Computed values

- the reaction Al(CH3)2* + RhCl3* → Al(CH3)2Cl* + RhCl2* on Al/Rh-terminated RhAl(110): r²SCAN+rVV10//rev-vdW-DF2 (remark: the same calculation in rev-vdW-DF2 missed its lab check; close to its periodic image, so may depend on the cell's size; no saddle, as the path falls straight to the products) maximum energy along the proposed reaction path, relative to the separately adsorbed reactants 0.07 eV
- Ni(TMEDA)Cl<sub>2</sub>* + Al* → Ni(TMEDA)Cl* + AlCl* on Ni(111), tmeda: tetramethylethylenediamine: optB88-vdW//rev-vdW-DF2 (remark: the same calculation in rev-vdW-DF2 missed its lab check; no saddle was found on the path; further bonds break past the saddle) maximum energy along the proposed reaction path, relative to the separately adsorbed reactants 0.05 eV